formula; symmetry; case; theory; remark; result
clean AlN(10-10) surface; -; ordered monolayer of the carboxylic acid C7HF5O2 (R-COOH → RCOO* + H*, R = pentafluorophenyl, H* on a surface anion), 4.32 molecules per nm², 2 per cell; rev-vdW-DF2; this kind of calculation missed its lab check; coating thickness t (highest atom of the surface before coating to highest atom of the monolayer, H ignored) 7.8 Å
molybdenum; Im-3m, no. 229; F-S pair, with F off-centre on a vacant Mo site and S on the Mo site,, 108-site supercell, 2.60 Å apart, on lattice sites 3.15 Å apart, sharing no host neighbours, F beside 4 Mo; RPBE on rescaled r²SCAN geometries; "the same calculation in r2SCAN missed its lab check on indium's pairs in Cu and Ag; may include binding to the vacancy beside F"; pair binding energy (positive when binding is favorable) 0.893 eV
Al_2/1T-SnS2 (monolayer); -; lowest form found, unreacted with the surface; r²SCAN+rVV10; "this method missed its lab check; rests on an intact structure that is metastable against reacting with the surface"; "formation energy per atom with respect to bulk metal 1.23 eV; E_b = (E_slab + n E_atom − E_cluster/slab)/n 2.51 eV"
gaseous SeHPh; -; name: hydrido(phenyl)selenium; binary-encounter-Bethe (BEB) theory on G0W0 levels//ωB97X-D3(BJ); this method missed its lab check; peak electron-impact TICS 18.8 Å²
titanium diboride; P6/mmm, no. 191; AlB2-type structure, in tension along [0001], other stresses relaxed; GGA-PBEsol; past the first instability in r2SCAN; "true stress at 27.5% elongation 64.1 GPa; true stress at 30% elongation 65.3 GPa; true stress at 32.5% elongation 66.0 GPa; true stress at 35% elongation 66.0 GPa; true stress at 37.5% elongation 65.4 GPa; true stress at 40% elongation 64.4 GPa"
ZnO; P63mc; wurtzite structure, in hydrostatic tension; RPBE; -; "hydrostatic tensile stress at a mean linear strain of 0.8% 2.65 GPa; hydrostatic tensile stress at a mean linear strain of 2% 6.03 GPa; hydrostatic tensile stress at a mean linear strain of 4% 10.5 GPa; hydrostatic tensile stress at a mean linear strain of 6% 13.7 GPa; hydrostatic tensile stress at a mean linear strain of 8% 16.0 GPa; hydrostatic tensile stress at a mean linear strain of 8.2% 16.1 GPa"
NbSi2; P6222; Sn migration by the vacancy mechanism, on Si's site, paired with a vacancy of Si; RPBE on r²SCAN geometries; "not checked against measurements; activation energies built on it missed their lab check"; "migration energy along [1-10] 0.95 eV; upper bound on the migration barrier for three-dimensional diffusion 1.00 eV; E_saddle,max (solute hops) − E_min (solute–vacancy pair) 0.68 eV"
amorphous oxide with a metal composition of In:Ga:Zn = 1:3:6; -; "Ga atom (bonded to 5 O; to 4 O without the defect; 2.96 Å from the defect) at interstitial H (charge -1; as a hydroxyl; nearest metals Zn at 2.4 Å, Zn at 2.4 Å, Ga at 2.6 Å, In at 2.7 Å and Ga at 3.0 Å)"; r²SCAN; "not checked against measurements; a learned potential made the glass; metals trap two of the electrons, and in HSE06 such forms are almost never as stable as charge +1; includes a lasting rearrangement of the glass; without the cell's charged background, about 0.2 eV higher per unit of positive charge; with the core hole its sign may differ"; "Ga 1s BE shift (initial state only) vs. mean Ga BE of the defect-free film -0.20 eV; ΔE_B(Ga 1s, initial state) with respect to the same site in the defect-free cell 0.07 eV"
bare Ir(111); -; "O atom (in C3NiO3; bonded to C; O-C 1.16 Å; one of 2 alike) of the adsorbed product of the step Ni(CO)4 → Ni(CO)3* + CO*, coverage 0.98 per nm²"; r²SCAN ΔSCF on r²SCAN+rVV10 geometries; "its lab check passed, but had no case like this; the product may have lower forms"; binding energy of the O 1s photoemission line (zero at the Fermi level, calibrated using one measured line) 531.29 eV
polar Pca2_1 Hf0.5Zr0.5O2(001) slab between two RuAl(110) electrodes held at the same potential; -; 8 cation planes thick, ordered alloy, CsCl-type RuAl strained to fit the film, abrupt single-domain model, polarization counted from cubic fluorite, with 1 O added for each outermost cation at its top interface, at the bottom electrode; r²SCAN+rVV10; "this method missed its lab check; an electrode reconstructed; includes any change in the interface's bonding"; "ΔΦ_B for electrons (P away from electrode − P toward electrode) -0.13 eV; effective screening length -0.011 Å"
Nb-substituted NiAl(100) (Al-terminated, one Al → Nb, site depth 5.7 Å); -; -; rev-vdW-DF2; -; "height of Nb relative to the top atomic plane of the clean surface -5.69 Å; off-site relaxation distance of niobium 0.04 Å; distance from the niobium atom to its nearest nickel neighbor 2.53 Å; distance from the niobium atom to its nearest aluminum neighbor 2.90 Å; partial charge on Nb from Bader analysis 0.96 e; maximum host-atom displacement Δr_max 0.09 Å"
hexagonal gallium(III) nitride; -; (Fe(Ga) + B(Ga)) complex, net spin 5 μB at charge 0 and 4 μB at charge -1; r²SCAN; this method missed its lab check; "(0/1-) acceptor level above the valence band 2.32 eV; (0/1-) acceptor level below the conduction band 0.04 eV"
gaseous AlCl(NH2); -; name: amidochloroaluminium; binary-encounter-Bethe (BEB) theory on G0W0 levels//ωB97X-D3(BJ); not checked against measurements; "total electron-impact ionization cross section Q_ion(10 eV) 0.203 Å²; total electron-impact ionization cross section Q_ion(12 eV) 0.673 Å²; total electron-impact ionization cross section Q_ion(15 eV) 2.07 Å²; total electron-impact ionization cross section Q_ion(20 eV) 4.38 Å²; total electron-impact ionization cross section Q_ion(30 eV) 7.25 Å²; total electron-impact ionization cross section Q_ion(50 eV) 9.28 Å²"
HfH(NH)Cl* dissociation to Hf(NH)Cl* + H* on the HfN(100) surface exposing both Hf and N; -; -; harmonic transition-state theory on rev-vdW-DF2; this method missed its lab check on barriers; "log10(k_f/s⁻¹) at 200 °C 4.0; log10(k_f/s⁻¹) at 300 °C 5.7; log10(k_f/s⁻¹) at 400 °C 6.8; log10 of the site-normalized backward rate constant in s⁻¹ at unit coverages, 300 °C 9.2"
elemental silicon; Fd-3m, no. 227; As_i at the core of the undissociated 60° dislocation, Burgers vector 1/2⟨110⟩, line along ⟨110⟩, glide plane (111), core structure: glide set, with a 5/7 ring and its core atoms paired along the line, one defect per 15.4 Å of line; HSE06 on r²SCAN geometries; the same calculation in r2SCAN missed its lab check; "segregation energy to the dislocation for charge state 0, sign chosen so that positive means attraction 2.81 eV; segregation energy to the dislocation for charge state -1, sign chosen so that positive means attraction 2.91 eV"
GaN (wurtzite), Mg content 12.5% and Sn content 12.5% of cation sites; -; stress-free, one quasi-random Ga36Mg6Sn6N48 cell; DFT-LDA; the same calculation in r2SCAN+rVV10 missed its lab check; "high-frequency dielectric constant perpendicular to the c axis 6.03; electronic dielectric constant along [0001] 6.31"
cubic indium sesquioxide; -; Ir(In), on the In site with 6 O neighbours at a mean 2.18 Å, net spin 1 μB at charge +1 and 0 μB at charge 0; HSE; -; "(1+/0) donor level above the valence band 2.14 eV; (1+/0) donor level below the conduction band 0.47 eV"
amorphous InGaO_x (In/Ga = 2/1); -; Ga atom (bonded to 4 O at 1.80 to 1.90 Å) (the higher in coupling of 2 such), defect-free, quenched sample 4; HSE06 on r²SCAN geometries; "such values missed their lab check; a learned potential made the glass"; ⁷¹Ga C_Q 23.6 MHz
initially clean monoclinic WO3(001) with 5.5 O per nm² each replaced by 2 F; -; reaction O(surface) + F2(g) → 2 F(surface) + 1/2 O2(g), 1.08 nm² cell; r²SCAN+rVV10; "not checked against measurements; a rebuilt layer, which a real surface needn't reach"; integral reaction energy at this coverage, averaged from zero coverage -3.92 eV
amorphous oxide with a metal composition of In:Ga:Zn = 5:1:6; -; Zn atom (bonded to 5 O at 2.03 to 2.08 Å) (the higher in coupling of 2 such), defect-free, quenched sample 5; r²SCAN; "such values missed their lab check; a learned potential made the glass"; "C_Q (e²qQ/h) of ⁶⁷Zn 23.8 MHz; electric field gradient asymmetry parameter 0.22"
prereaction complex for the ligand exchange TaHF4(g) + AlH3(g) → TaH2F3(g) + AlH2F(g); -; singlet; PBE0-D3(BJ)//ωB97X-D3(BJ); not checked against measurements; enthalpy at 298 K with respect to the infinitely separated reactants -111.2 kJ mol⁻¹
C; Fd-3m; Ag on C's site, charge -2, spin 1/2, about Cs symmetry, nucleus: Ag with 12 C at 1.90 to 2.59 Å, part of the defect, 1.91 Å from the atom with the most spin; r²SCAN on HSE06 geometries; "transition-metal guests' couplings missed their lab check; the orbital term is left out, and may be large"; anisotropic ¹⁰⁷Ag hyperfine constant b (A_∥ = a + 2b) -36.0 MHz
gaseous MoPhCl5; -; name: pentachloro(phenyl)molybdenum; G0W0@ωB97X-D3(BJ)//ωB97X-D3(BJ); not checked against measurements; "binding energy of the occupied level numbered 7 from the HOMO, degenerate sets counted once 11.4 eV; binding energy of the occupied level numbered 8 from the HOMO, degenerate sets counted once 12.0 eV; binding energy of the occupied level numbered 9 from the HOMO, degenerate sets counted once 12.6 eV; binding energy of the occupied level numbered 10 from the HOMO, degenerate sets counted once 12.8 eV; binding energy of the occupied level numbered 11 from the HOMO, degenerate sets counted once 12.9 eV; binding energy of the occupied level numbered 12 from the HOMO, degenerate sets counted once 13.6 eV"
As-substituted ZrSi2(021) (Si-terminated, one Si → As, site depth 5.3 Å); -; axes c < a < b; rev-vdW-DF2; -; "height of As relative to the top atomic plane of the clean surface -5.26 Å; off-site relaxation distance of arsenic 0.03 Å; distance from the arsenic atom to its nearest silicon neighbor 2.67 Å; distance from the arsenic atom to its nearest zirconium neighbor 2.79 Å; partial charge on As from Bader analysis -0.81 e; maximum host-atom displacement Δr_max 0.10 Å"